{"formula": "cubic boron arsenide", "case": "+1.2% biaxial strain in the (001) plane", "xc": "LDA", "harmonic mean of the directional hole effective masses [m_0]": 0.225}
{"formula": "rhombohedral zinc silicon nitride", "sg": "#160", "case": "+1.5% biaxial strain in the (0001) plane, other dimensions held", "xc": "PBEsol+D3(BJ)", "harmonic mean of the directional hole effective masses [m_0]": 0.507}